Calculated properties

Q: What does r2SCAN give for an O atom (bonded to 1 In, 1 Ga and 2 Zn; to 1 In, 1 Ga and 1 Zn without the defect; 3.94 Å from the defect) at interstitial H (charge +1; as a hydroxyl; nearest metals Zn at 2.5 Å, In at 2.6 Å, Zn at 2.6 Å, Ga at 2.7 Å and Zn at 2.9 Å) in low-density a-InGaZnO4 model with ρ = 5.53 g·cm⁻³ (remark: such values missed their lab check; a learned potential made the glass; the structure isn't a minimum in HSE06; includes a lasting rearrangement of the glass)?
A: The ¹⁷O C_Q is 4.21 MHz and the quadrupolar asymmetry is 0.59.